DFT results

- CsRbTiF6(11-20) in P3m1, no. 156, 6.0 Å slab: PBE theoretical Eg (direct) 5.021 eV
- ordered In0.5Ga0.5Te in P2/m, no. 10, neutral O(i), 24-atom supercell, referenced to the pure elements: PBE defect formation enthalpy ΔHf -1.09 eV
- TiPdSi2 in P2_1/m, no. 11: PET-MAD-S 1.6 (machine-learned potential) (remark: without LO-TO splitting) highest Γ-point phonon frequency 432 cm-1
- Si7C in P-43m, no. 215, As(C), substituted fraction x = 1/4: r²SCAN (remark: doubtful: it includes the strain energy of another functional's geometry) substitution energy -1.44 eV
- PtNiSi2(100) in Pmn2_1, no. 31, 5.2 Å slab: PET-OMAD-S (machine-learned potential) γ_surf 1.82 J/m^2
- ordered NbAs0.5P0.5 in Imm2, no. 44: WC average DOS within approximately ±0.2 eV of the Fermi level 0.185 states/eV per atom, mean Fermi velocity ⟨vF⟩ 3.062 10⁵ m/s
- beta-K2CO3 in C2/c, no. 15, neutral Va(O) (site 2 of 2), 36-atom supercell, referenced to the pure elements: r²SCAN defect formation enthalpy ΔHf 4.85 eV
- Bi4ZnCdS8 in I-4, no. 82: PBE+D3(BJ) (remark: doubtful) electron effective mass 0.24 m_e
- body-centered cubic Nb(111), 13.2 Å slab: PBEsol average DOS within approximately ±0.2 eV of the Fermi level 1.263 states/eV per atom
- Sn2Si4C3Ge3 in Pmm2, no. 25, neutral C(i), 24-atom supercell, referenced to the pure elements: PBEsol defect formation enthalpy ΔHf 1.79 eV
- ZrTaC2(110) in P4/mmm, no. 123, 9.2 Å slab: PBE γ_surf 1.42 J/m^2
- Cu2InAlO4 in P-3m1, (11-20) surface, 7.8 Å film: PBE+U+D3(BJ) (remark: doubtful: it includes the strain energy of another functional's geometry) γ_surf 1.15 J/m^2
- ordered Cs0.5Rb0.5(110) in Pm-3m, no. 221, 8.1 Å slab: PBE average DOS within approximately ±0.2 eV of the Fermi level 1.088 states/eV per atom
- wurtzite AlAs(10-10), 10.5 Å slab: r²SCAN+D3(BJ) ionization energy 5.62 eV [expt.: AlAs (F-43m): ionisation energy = 6 eV]
- Na3LiH8O4Cl4 in C2/m: r²SCAN (remark: doubtful) hole conductivity effective mass (directional harmonic mean) 2.817 m_e
- Cs2NiO2(110) in I4/mmm, no. 139, 9.2 Å slab: PBE+U maximum spin magnetic moment on a single atom 1.437 μB